At the HISS level, TaTiW (P3m1, no. 156) shows a near-Fermi-level density of states (DOS, window half-width ≈ 0.4 eV) of 0.678 states/eV per atom.
At the DFT (LDA) level, Pt on the Ni site in CoCuNiTi (F4̄3m, no. 216) (1 in 8) shows a near-Fermi-level density of states (DOS, window half-width ≈ 0.4 eV) of 0.626 states/eV per atom.
According to DFT-PBEsol, Er substituting for Gd in GdScO3 (Pnma) (12.5% Er) has a theoretical largest energy gap near the Fermi level of 1.907 eV and a theoretical gap between the highest occupied and lowest unoccupied levels of 0.841 eV.
According to rMGGAC, Al₂Ru (101) (I4/mmm, no. 139) (14.6 Å film) has a WF of 4.39 eV.
According to SevenNet-0 (machine-learned potential), F₃Ir₂O₂ (C2/c, no. 15) has a Voigt–Reuss–Hill shear modulus of 29.58 GPa, a VRH-averaged elastic modulus E of 80.95 GPa, a Poisson's ratio from the Hill-averaged bulk and shear moduli of 0.368, a longitudinal sound velocity v_l (polycrystalline) of 3.930 km s⁻¹, a transverse sound velocity v_t of the polycrystalline aggregate of 1.794 km s⁻¹ and a Debye temperature Θ_D from the average sound velocity of 261.4 K.
At the DFT-PBEsol level, As₃NO₂Si₄ (P1, no. 1) shows a median energy of optical transitions of 4.411 eV.
According to HSE06@PBE, Ge₂HfO₈Si (Immm, no. 71) has a theoretical band gap of 4.18 eV.
At the DFT-HSE06 level, a neutral Nb-on-Na antisite in Na3NbSe4 (I-43m) (32-atom cell, from the pure elements) (remark: doubtful: it includes the strain energy of another functional's geometry) shows a formation energy E_f of 2.81 eV.
According to DFT-r2SCAN, the (100) surface of KAuCl2 (C2/m) (16.3 Å film) has a surface formation energy of 0.08 J m⁻².
At the DFT (LDA) level, Ir₅P₂Y₂ (P4/mmm, no. 123) shows a near-Fermi-level density of states (DOS, window half-width ≈ 0.4 eV) of 0.372 states/eV per atom.
According to DFT-PBEsol, Fe₂HfO₆Pb (010) (Pmn2₁, no. 31) (11.1 Å film) (remark: not the ground state; doubtful) has a WF of 4.46 eV.
At the WC level, Si6CSn3Ge2 (C2) (remark: doubtful: it includes the strain energy of another functional's geometry) shows a ΔE_mix vs. C2 Si₆CGe₅ and C2 Si₆CSn₅ of 48.81 meV per atom.